RPBE//r2SCAN+rVV10 run on AlN(112̄0) (clean surface), neutral Ca atom on Al's site, in-plane supercell area of 1.07 nm² (remark: r2SCAN+rVV10 missed its lab check; includes a rearrangement of the surface) finished: segregation energy from the fifth atomic layer to the top atomic layer (negative if favourable) = -3.08 eV, segregation energy from the fifth atomic layer to the second atomic layer (negative if favourable) = -0.78 eV, segregation energy from the fifth atomic layer to the third atomic layer (negative if favourable) = -0.28 eV, segregation energy from the fifth atomic layer to the fourth atomic layer (negative if favourable) = -0.11 eV
RPBE//r2SCAN+rVV10 run on clean (112̄0) face of GaN, neutral Ca atom on Ga's site, A = 1.14 nm² per surface cell (remark: r2SCAN+rVV10 missed its lab check; includes a rearrangement of the surface) finished: segregation energy from the fifth atomic layer to the top atomic layer (negative if favourable) = -2.35 eV